crystal  symmetry  system  method  result
tetragonal intermetallic Hf4FePt(101)  P4/mcc, #124  4.2 Å film  DFT-r2SCAN  mean distance to the nearest neighbour 2.494 Å; distance between the film's outermost nuclei 2.562 Å; shortest distance between two atoms 2.355 Å
tetragonal intermetallic U2Ir2Sn(100)  P4/mbm, #127  11.4 Å film  DFT-PBEsol  mean distance to the nearest neighbour 2.753 Å; distance between the film's outermost nuclei 9.773 Å; shortest distance between two atoms 2.706 Å
tetragonal aluminum molybdenum oxide (Al2MoO6)  P42/mnm, #136  (100)-oriented surface, 4.5 Å film  DFT-HSE06  mean distance to the nearest neighbour 1.752 Å; distance between the film's outermost nuclei 4.390 Å; shortest distance between two atoms 1.722 Å
orthorhombic platinum digermanide(110)  Pnnm, #58  4.2 Å film  DFT-r2SCAN  mean distance to the nearest neighbour 2.650 Å; distance between the film's outermost nuclei 2.352 Å; shortest distance between two atoms 2.650 Å
YCuOSe  P4/nmm  (100) surface, 7.7 Å film  DFT-HSE06  mean distance to the nearest neighbour 2.262 Å; distance between the film's outermost nuclei 5.911 Å; shortest distance between two atoms 2.092 Å
Sr5Se4Te  I4/m  (100) surface, 9.9 Å film  DFT-HSE06  mean distance to the nearest neighbour 3.033 Å; distance between the film's outermost nuclei 8.955 Å; shortest distance between two atoms 2.955 Å
monoclinic InZnGeAs3(010)  Cm, #8  6.1 Å film  DFT-r2SCAN  mean distance to the nearest neighbour 2.450 Å; distance between the film's outermost nuclei 4.672 Å; shortest distance between two atoms 2.356 Å
trigonal HgCd3S2Te2(11-20)  P3m1, #156  4.4 Å film  DFT-HSE06  mean distance to the nearest neighbour 2.538 Å; distance between the film's outermost nuclei 3.101 Å; shortest distance between two atoms 2.461 Å
cubic intermetallic IrRhAl2(110)  Fm-3m, #225  8.4 Å film  DFT-r2SCAN  mean distance to the nearest neighbour 2.535 Å; distance between the film's outermost nuclei 6.468 Å; shortest distance between two atoms 2.490 Å
rhombohedral ZnSnSbBi(11-20)  R3m, #160  9.1 Å film  DFT-r2SCAN  mean distance to the nearest neighbour 2.737 Å; distance between the film's outermost nuclei 7.725 Å; shortest distance between two atoms 2.670 Å
BaSn2Ge2  I4/mmm  (100) surface, 7.4 Å film  DFT-r2SCAN  mean distance to the nearest neighbour 2.931 Å; distance between the film's outermost nuclei 4.985 Å; shortest distance between two atoms 2.595 Å
monoclinic Ga5InSe5S  Cm, #8  free-standing 2D crystal, 1 layer  HSE06+D3  mean distance to the nearest neighbour 2.439 Å; height between the outermost atoms 4.967 Å; lattice constant a 3.776 Å; lattice constant b 19.62 Å
Ba2MgAu  P4/mmm  (110) surface, 8.5 Å film  DFT-r2SCAN  mean distance to the nearest neighbour 3.445 Å; distance between the film's outermost nuclei 5.902 Å; shortest distance between two atoms 3.260 Å
monoclinic tantalum triselenide  P21/m, #11  free-standing 2D crystal, 2 layers  r2SCAN+D3(BJ)  mean distance to the nearest neighbour 2.626 Å; height between the outermost atoms 15.12 Å; mean spacing of the layers 8.185 Å
intermetallic CaPtAl2  -  (11-20) slab, about 9 Å thick (on the ordered crystal's own axes), with In for the outermost Al  DFT-PBEsol  mean distance to the nearest neighbour 2.637 Å; height between the outermost atoms 7.013 Å; distance from a replaced site to the nearest atom of the rest of the film 2.686 Å
monoclinic intermetallic AlCu(010)  P21/m, #11  6.0 Å film  DFT-r2SCAN  mean distance to the nearest neighbour 2.484 Å; distance between the film's outermost nuclei 4.059 Å; shortest distance between two atoms 2.447 Å